Computed values

a shorted capacitor of polar (Pca21) Hf0.5Zr0.5O2 (111) between Cr(111) electrodes, 6 cation planes thick, ordered alloy, bcc Cr strained to fit the film, abrupt single-domain model, polarization counted from cubic fluorite, at the interface that the polarization points away from by r²SCAN+rVV10 (remark: not checked against measurements; the electrode is strained by up to 6.0%) => areal density of contacts between oxygen in the film and chromium in the electrode 15.5 per nm², shortest distance from a film oxygen atom to an electrode chromium atom 1.89 Å, ⟨d⟩ of O(film)–Cr(electrode) contacts 2.03 Å, areal density of contacts between hafnium in the film and chromium in the electrode 17.7 per nm², shortest distance from a film hafnium atom to an electrode chromium atom 2.83 Å, ⟨d⟩ of Hf(film)–Cr(electrode) contacts 3.41 Å